First-principles data

wurtzite gallium(III) nitride (P6₃mc), cadmium–germanium defect pair (Cd_Ga–Ge_Ga), charge +1, spin 1/2, about C1 symmetry, nucleus: Ga with 4 N at 1.93 to 1.95 Å, 1.95 Å from the atom with the most spin, the higher in isotropic coupling's size of 2 such | HSE06 | ⁶⁹Ga quadrupole coupling constant 14.2 MHz | η_EFG 0.27 | spin density integrated over the atom's Voronoi cell -0.007 electrons | site-projected net spin of s character (PAW sphere) -0.005 electrons | site-projected net spin of p character (PAW sphere) -0.009 electrons | atomic d spin population ρd (PAW sphere) 0.007 electrons
monoclinic gallia, beryllium–iron defect pair (Be_Ga–Fe_Ga), charge -1, spin 5/2, on the Ga site with 4 O at a mean 1.84 Å and the Ga site with 6 O at a mean 2.00 Å, about C1 symmetry, nucleus: Ga with 6 O at 1.92 to 2.18 Å, 2.94 Å from the atom with the most spin | PBEsol on HSE06 geometries | ⁶⁹Ga quadrupole coupling constant 10.3 MHz | spin density integrated over the atom's Voronoi cell 0.006 electrons